DFT results

the entrance-channel complex of gas-phase protonolysis, WOF₄ + HN(CH₃)₂ → WO(N(CH₃)₂)F₃ + HF (spin multiplicity 1) was studied in PW6B95-D3(BJ)//ωB97X-D3(BJ) (remark: not checked against measurements), where its enthalpy at 298 K relative to the separated reactants equals -117.7 kJ/mol.
Within r²SCAN-D4//ωB97X-D3(BJ), the reactant complex of the gas-phase reaction Ru(C2H5)Cp(CO)2 + Si(OH)2(OSiH3)2 → Ru(OSi(OH)(OSiH3)2)Cp(CO)2 + C2H6 (singlet; second reactant: a molecular model of a geminal silanol; surface modeled: silica) (remark: not checked against measurements) is found to have an enthalpy at 298 K relative to the separated reactants of -24.2 kJ/mol.
the entrance-channel complex of the protolysis ZrF₄(g) + HN(CH₃)₂(g) → Zr(N(CH₃)₂)F₃(g) + HF(g) (spin multiplicity 1) was studied in PBE0-D3(BJ)//ωB97X-D3(BJ) (remark: not checked against measurements), where its enthalpy at 298 K relative to the separated reactants equals -105.0 kJ/mol.
the gas-phase adduct of Ti(OH)₃I with H₂O preceding protonolysis to Ti(OH)₄ and HI (spin multiplicity 1) was studied in ωB97M-V//ωB97X-D3(BJ) (remark: not checked against measurements), where its enthalpy at 298 K relative to the separated reactants equals -39.7 kJ/mol.